Simulation summary

formula, space group, system, functional, remark, result
CdHgZn2Te4, Pm, +2.4% biaxial strain in the (001) plane, PET-OMat-S (machine-learned potential), -, energy relative to the unstrained structure 7.778 meV atom⁻¹; half-trace of the in-plane stress tensor (compression negative) 1.531 GPa
InAlPSb, P21/m, -2% biaxial strain in the (001) plane, HSE06, doubtful, energy relative to the unstrained structure 6.495 meV atom⁻¹
Sn4Pb2STe5, P3m1, -3% uniaxial strain along [11-20], MACE-MPA-0 (machine-learned potential), -, energy relative to the unstrained structure 3.335 meV atom⁻¹; tension-positive uniaxial stress -1.147 GPa
NaScAs2O7, C2, "+2% biaxial strain in the (001) plane, other dimensions held", BLYP, -, energy relative to the unstrained structure 6.095 meV atom⁻¹; half-trace of the in-plane stress tensor (compression negative) 3.316 GPa
AlB2-type TiB2, P6/mmm, +1.2% uniaxial strain along [11-20], PET-OMat-S (machine-learned potential), -, energy relative to the unstrained structure 2.192 meV atom⁻¹; tension-positive uniaxial stress 6.906 GPa
CoNiIn12, I4/mmm, -0.75% biaxial strain in the (110) plane, r²SCAN, doubtful, energy relative to the unstrained structure 0.989 meV atom⁻¹
Sc2VAsO8, Amm2, +2.25% biaxial strain in the (001) plane, HSE06, doubtful: two programs disagree under PBEsol, energy relative to the unstrained structure 7.343 meV atom⁻¹
Bi2TeO6, Cmce, "+2% uniaxial strain along [010], other dimensions held", MACE-MPA-0 (machine-learned potential), -, energy relative to the unstrained structure 2.154 meV atom⁻¹; tension-positive uniaxial stress 2.463 GPa